OH-terminated amorphous Al2O3 (7.2 OH nm⁻²), reaction [C6H13S]* + Mo(CO)6 → [C6H13S]Mo(CO)5* + CO at a full inhibitor layer of hexanethiol (bound by HexSH + OH* → C6H13S* + H2O; 4.5 per nm²), less one molecule per cell,, 1.11 nm² cell by r2SCAN+rVV10 (remark: one patch of a glass that a learned potential made; the slab has a lower form) → reacting Mo-S distance at the transition state 3.30 Å, reacting Mo-C distance at the transition state 2.80 Å
bare (110) face of molybdenum, reaction [C8H17S]* + MoCl5 → Cl* + [C8H17S]MoCl4* at a full inhibitor layer of 1-octanethiol (bound by OctSH → C8H17S* + ½ H2; 5.9 per nm²), less one molecule per cell,, 1.54 nm² cell by r2SCAN+rVV10 (remark: the reference layer relaxed to a lower form) → reacting Mo-S distance at the transition state (shorter of two) 2.47 Å, reacting Mo-S distance at the transition state (longer of two) 3.59 Å, reacting Mo-Cl distance at the transition state (shorter of two) 2.91 Å, reacting Mo-Cl distance at the transition state (longer of two) 3.04 Å
amorphous Si3N4 with 4.3 NH2 and 4.3 NH per 100 Å² of surface, reaction [C6H5S]* + Mo(CO)6 → [C6H5S]Mo(CO)5* + CO at a full inhibitor layer of benzenethiol (bound by PhSH + NH2* → C6H5S* + NH3; 3.4 per nm²), 1.16 nm² cell by r2SCAN+rVV10 (remark: an unconfirmed saddle; one patch of a glass that a learned potential made; the slab has a lower form) → reacting Mo-S distance at the transition state 4.00 Å, reacting Mo-C distance at the transition state 2.75 Å